Calculated properties

a-InGaZnO (In:Ga:Zn = 1:4:1), Ga atom (bonded to 5 O; to 6 O without the defect; 2.07 Å from the defect) at an O vacancy (charge +2; the missing O was bonded to 1 In and 3 Ga; nearest metals Ga at 2.1 Å, Ga at 2.2 Å, Ga at 2.3 Å, In at 2.5 Å and Ga at 3.1 Å) by HSE06 on r²SCAN geometries (remark: such values missed their lab check; a learned potential made the glass; includes a lasting rearrangement of the glass) => ⁷¹Ga quadrupole coupling C_Q (eQV_zz/h) -17.6 MHz
Al(C2H5)3 coadsorbed with a pre-existing acetylacetonate adlayer (2.5 acac per nm²) on an Al/Sc-terminated Al3Sc(111) slab, 2.03 nm² cell, acac: acetylacetonate by optB88-vdW//rev-vdW-DF2 (remark: the same calculation in rev-vdW-DF2 missed its lab check on clean surfaces) => ΔE_ads (negative for stable adsorption) -1.41 eV
gaseous SiH2ClBr, name: bromochlorosilane by binary-encounter-Bethe (BEB) theory on G0W0 levels//ωB97X-D3(BJ) (remark: this method missed its lab check) => maximum total EI cross section 11.4 Å²
one Nb atom on free-standing single-layer 1H-MoS2 with 3 vacant S columns around one ring by RPBE on r²SCAN+rVV10 geometries (remark: the same calculation in r2SCAN+rVV10 missed its lab check) => E_ads at the most favorable site, referenced to the isolated atom, positive for binding 6.53 eV, penetration transition-state energy vs. free atom -4.01 eV, energy of the most strongly bound site measured from the adatom state on the pristine sheet -4.38 eV, energy of the penetration transition state referenced to the adatom on the pristine sheet -1.85 eV